YPd2SiP in I4mm was studied in SevenNet-l3i5 (machine-learned potential), where its mean atomic volume equals 17.0 Å3/atom.
Within r2SCAN, Zr2TeSe in Pmc2_1, #26 ((1,1) superlattice) is found to have an electronic density of states near the Fermi level (within about 0.4 eV) of 0.392 states/eV per atom.
Within r2SCAN, PbLi2PH in Cmcm, #63 is found to have a unit-cell parameter a of 4.179 Å, a length of lattice vector b of 11.09 Å, a lattice constant c of 7.045 Å, a ρ of 5.147 g cm⁻³, an average nearest-neighbor distance of 2.183 Å and an average distance between Pb and its 17 nearest neighbours of 3.225 Å.
MnZnMo2O8 in P2 (1 + 1 superlattice) was studied in PBEsol, where its mean atomic volume equals 10.8 Å3/atom.
Co4VLu in F-43m, #216 was studied in PBEsol (remark: doubtful), where its formation energy equals -0.09 eV per atom.
Within PBEsol, Cu2AuGaSe2S2 in Fmm2 (1 + 1 superlattice) is found to have an electronic density of states near the Fermi level (within about 0.4 eV) of 0.555 states/eV per atom.
Within MACE-MPA-0+D3(BJ) (machine-learned potential), USbAsO6 in Cm (1 + 1 superlattice) is found to have a formation energy of -2.24 eV per atom.
PbAgNi2 in I4/mmm, #139 was studied in MACE-MPA-0 (machine-learned potential), where its mean atomic volume equals 15.7 Å3/atom.
Co3PdPt in Imm2, #44 was studied in HSE12, where its net spin moment equals 1.29 Bohr magnetons per atom.
Within PET-OMat-S (machine-learned potential), Co2Cr2SiGe in P-3m1, #164 ((4,4) superlattice) is found to have a formation energy of -0.22 eV per atom.
L12 Pt3Cr was studied in MS-B86bl, where its formation energy equals -0.34 eV per atom.
LiYCu2P2 in P-3m1 was studied in AM05, where its mean atomic volume equals 14.5 Å3/atom.